DFT results

compound & symmetry & case & theory & remark & WF [eV] \\
\hline
Sc3CoCu2 & Cmmm & (010) surface, 13.4 Å film & DFT (PBEsol) & - & 3.56 \\
TaNb11 & - & (001) film, about 15 Å thick & r2SCAN meta-GGA & - & 3.55 \\
MgZr₂Sn intermetallic & I4/mmm, tetragonal & (100) face, 8.6 Å film & DFT-LDA & - & 3.98 \\
TiNb & - & (110) film, about 10 Å thick, with Ta for the outermost Nb & rev-vdW-DF2 & - & 5.00 \\
iridium boride (IrB₃) & P6̄m2, hexagonal & (112̄0) face, 8.7 Å film & HSE06 hybrid DFT & - & 5.60 \\
scandium bismuth sulfide (ScBiS₂) & C2/c, monoclinic & (010) face, 7.3 Å film & DFT (PBEsol) & doubtful & 4.04 \\
Ag₂Cu₃ intermetallic & R3̄m, rhombohedral & (101̄1) face, 4.7 Å film & r2SCAN meta-GGA & - & 4.39 \\
chromium boride (Cr₃B₂) & P4/mbm, tetragonal & (101) face, 6.3 Å film & DFT (PBEsol) & doubtful & 4.22 \\
VSe2 & - & I substituting for Se in a sheet, 4.17% I & DFT (PBEsol) & doubtful & 5.25 \\
Nb₂Co₃Sn intermetallic & P6₃/mmc, hexagonal & (101̄0) face, 4.3 Å film & r2SCAN+rVV10 & - & 4.22 \\
Sc5Si3 & I4/mcm & (101) surface, 11.9 Å film & r2SCAN+rVV10 & - & 3.48 \\
Ti₄Co₅Ag intermetallic & P4/mmm, tetragonal & (110) face, 6.3 Å film & DFT (PBEsol) & - & 4.44 \\
tantalum niobium tungsten carbide (TaNb₂WC₄) & R3m, rhombohedral & (112̄0) face, 4.7 Å film & HSE06 hybrid DFT & - & 4.17 \\
TiTa intermetallic & Cmmm, orthorhombic & (100) face, 9.3 Å film & HISS & - & 4.92 \\
BaPtAl2 & Cmcm & (001) surface, 3.7 Å film & rMS-RPBEl & - & 3.13 \\
LiBi intermetallic & P4/mmm, tetragonal & (110) face, 21.3 Å film & vdW-DF-C09 & - & 3.65 \\
Pd₂Au₂Bi intermetallic & P4/mbm, tetragonal & (100) face, 7.2 Å film & r2SCAN meta-GGA & doubtful: the cells may differ in a second way, such as a distortion that only some of them made, so their differences needn't come from the stated change & 4.11 \\
yttrium nickel phosphide (Y₂NiP) & Amm2, orthorhombic & (010) face, 11.6 Å film & r2SCAN meta-GGA & - & 3.60 \\
tantalum titanium silicide (TaTiSi₂) & R3̄m, rhombohedral & (112̄0) face, 5.4 Å film & BLYP & - & 3.86 \\
titanium vanadium tin sulfide (Ti₂VSn₂S₁₀) & C2/m, monoclinic & freestanding sheet, 2 layers & rVV10 & - & 6.13 \\
Hf2SiAsTe2 & P-4m2 & sheet, 1 layer & r2SCAN+D3(BJ) & - & 4.50 \\
BaSrCu2Si2 & P-3m1 & (11-20) surface, 4.1 Å film & SG4 & - & 2.75 \\
CaSn2Bi2 & Cmcm & (001) surface, 6.9 Å film & SG4 & - & 3.61 \\
Co3Pt4Ni & I4/mmm & (100) surface, 3.8 Å film & HISS & - & 5.07 \\
NbRh & Pmma & (001) surface, 4.8 Å film & r2SCAN meta-GGA & - & 4.27 \\
MoRhPt & I4mm & (110) surface, 5.8 Å film & DFT (PBEsol) & - & 5.02 \\
yttrium hafnium nitride (Y₂Hf₂N₃) & C2/m, monoclinic & (001) face, 5.5 Å film & DFT (PBEsol) & - & 3.69 \\
W₃GeSi₅(110) surface & I4mm, tetragonal & 6.8 Å film & HSE06 hybrid DFT & - & 4.38 \\
Ca₃InGa intermetallic & Cmcm, orthorhombic & (001) face, 5.3 Å film & DFT (PBEsol) & - & 3.05 \\
magnesium manganese germanide (MgMnGe) & P4/nmm, tetragonal & (100) face, 7.7 Å film & DFT-LDA & - & 4.24 \\
NbW3Mo2 & Imma & (110) surface, 8.1 Å film & r2SCAN meta-GGA & - & 4.01 \\
BaIr2BAs & I4mm & (100) surface, 7.9 Å film & r2SCAN meta-GGA & - & 3.80 \\